{"formula": "orthorhombic KLi2As", "sg": "Pmmn, orthorhombic", "xc": "the Wannier-Mott model (on r2SCAN's masses and permittivity)", "remark": "by the Wannier-Mott model", "computed binding energy of the exciton that the optical gap counts [eV]": 0.08}
{"formula": "cubic boron phosphide", "xc": "the Wannier-Mott model (on r2SCAN's masses and permittivity)", "remark": "by the Wannier-Mott model", "computed binding energy of the exciton that the optical gap counts [eV]": 0.03}
{"formula": "orthorhombic AgZnInTe3", "sg": "C222, orthorhombic", "xc": "the Wannier-Mott model (on r2SCAN's masses and permittivity)", "remark": "by the Wannier-Mott model", "computed binding energy of the exciton that the optical gap counts [eV]": 0.01}
{"formula": "triclinic Ag4Hg3Sn2Se9", "sg": "P1, triclinic", "xc": "the Wannier-Mott model (on r2SCAN's masses and permittivity)", "remark": "by the Wannier-Mott model", "computed binding energy of the exciton that the optical gap counts [eV]": 0.02}
{"formula": "orthorhombic Al4SiC4", "sg": "Pnma, orthorhombic", "xc": "the Wannier-Mott model (on r2SCAN's masses and permittivity)", "remark": "by the Wannier-Mott model", "computed binding energy of the exciton that the optical gap counts [eV]": 0.07}
{"formula": "trigonal MgIn2C2", "sg": "P-3m1, trigonal", "xc": "the Wannier-Mott model (on r2SCAN's masses and permittivity)", "remark": "by the Wannier-Mott model", "computed binding energy of the exciton that the optical gap counts [eV]": 0.00}
{"formula": "BaIn4Se7", "sg": "Pmn21", "xc": "the Wannier-Mott model (on r2SCAN's masses and permittivity)", "remark": "by the Wannier-Mott model", "computed binding energy of the exciton that the optical gap counts [eV]": 0.06}
{"formula": "cubic Zn3BeTe4", "sg": "P-43m, cubic", "xc": "the Wannier-Mott model (on r2SCAN's masses and permittivity)", "remark": "by the Wannier-Mott model", "computed binding energy of the exciton that the optical gap counts [eV]": 0.04}